Simulation summary

With B3LYP-D4/C-PCM with 12 explicit outer waters, we obtain for the Ge(C7H4O3)(OH)4²⁻ ion in water solution (octahedral, singlet, ligand bound by 1 carboxyl O and 1 phenolic O; ligand, in any protonation state: salicylate) a mean bond length from Ge to the ligand's phenolic O of 1.931 Å, an average Ge–O(carboxyl) bond length of 1.961 Å, an average Ge–OH bond length of 1.889 Å, a no. of H-bonds donated to outer H₂O of 1 and a H-bond count with outer waters (solute as acceptor) of 9.
Calculations on the ligand transfer F* + AlCl(CH3)2 → CH3* + AlFCl(CH3), which hands CH3 to a top Hf atom (originally bonded to 5 F and 1 O) on a-HfO2 surface, F surface density 6.7 nm⁻² (1.19 nm² surface cell) with HSE06-D3(BJ)//r²SCAN+rVV10 (remark: r2SCAN+rVV10 missed its lab check on barriers; a more strongly bound state lies off this path; one patch of a glass that a learned potential made; the barrier may be largely the molecule's release from another site; the surface is metastable, as it has a lower form) yield an effective activation energy E_a,eff (largest uphill climb from any state to a later one, desorption included) of 2.38 eV.
With r²SCAN+rVV10, we obtain for a surface Co atom (bonded to 7 Si, and to Sn of the adsorbate; 0.5 Å below the adsorbate-free surface's top heavy atom) beside reacted SnCl4 (split into Cl2Sn (on Co and Si) and 2 × Cl (on Co and Si)) on clean CoSi2(111) surface with Si–Co–Si trilayer termination (coverage 0.91 × 10¹⁴ cm⁻²) (remark: other products may be lower) a shortest Co–Si bond length of 2.18 Å, a longest Co-Si bond distance of 2.41 Å and a surface–adsorbate Co–Sn bond length of 2.61 Å.
Calculations on hexafluorobutadiene adsorbed on bare GaAs(110) (molecular adsorption, coverage 0.74 nm⁻²) with r²SCAN+rVV10 yield a q_ads (Bader, net) of -0.89 e and a vacuum level shift ΔE_vac due to adsorption of 0.46 eV.
Calculations on an O atom (bonded to 3 Zn at 1.92 to 2.09 Å and 1 In at 2.10 Å; 2.9 Å from the defect's centre; 0.2 Å into the amorphous InGaZnO4 from the interface) at an O vacancy with added F (charge +1; 0.9 Å into the amorphous InGaZnO4 from the interface) in a stack of amorphous HfO2/amorphous InGaZnO4 heterostructure with PBEsol ΔSCF on HSE06 geometries (remark: atoms' shifts narrowly missed their lab check; one small model of the interface; includes a wider rearrangement of the stack) yield a defect-induced shift in the O 1s binding energy of the same atom of 0.69 eV, an O 1s core-level shift in the initial-state approximation, with respect to the same atom in the absence of the defect of 0.72 eV and an O 1s chemical shift due to final-state effects, relative to the same atom in the defect-free system of -0.03 eV.
With transition-state theory on RPBE with PBEsol's prefactor, we obtain for an Au adatom on Rh(110) (remark: the same calculation in r2SCAN+rVV10 missed its lab check on barriers) a jump rate per path along the easiest diffusion direction at 25 °C of 62000 s⁻¹, a jump rate per path along the easiest diffusion direction at 100 °C of 1.9e+06 s⁻¹, a jump rate per path along the easiest diffusion direction at 250 °C of 9.7e+07 s⁻¹ and a jump rate per path along the easiest diffusion direction at 400 °C of 8.5e+08 s⁻¹.
Calculations on a tungsten atom occupying a zirconium lattice site in monoclinic ZrO2 (charge +1, spin 1/2, about C1 symmetry, nucleus: O with 1 W at 1.91 Å and 2 Zr at 2.18 to 2.21 Å, 1.91 Å from the atom with the most spin) with DD-PBE0 on HSE06 geometries yield a ¹⁷O A_iso of 3.17 MHz, a ¹⁷O anisotropic HFCC A_aniso (A∥ = A_iso + 2A_aniso) of -6.31 MHz, a ¹⁷O nuclear quadrupole coupling e²Qq/h of 2.73 MHz and a site spin magnetisation (Voronoi-cell integration) of 0.033 electrons.
Calculations on the gas-phase silylation reaction RhCl3 + SiH2Cl2 → Rh(SiHCl2)Cl2 + HCl with ωB97M-V//ωB97X-D3(BJ) (remark: not checked against measurements; a ground state's spin is unsure) yield a Δ_rH(298 K) of -97.4 kJ mol⁻¹, a reaction free energy ΔG at 100 °C and 1 bar of -90.0 kJ mol⁻¹, a reaction free energy ΔG at 200 °C and 1 bar of -87.6 kJ mol⁻¹, a reaction free energy ΔG at 300 °C and 1 bar of -85.2 kJ mol⁻¹ and a reaction free energy ΔG at 400 °C and 1 bar of -82.9 kJ mol⁻¹.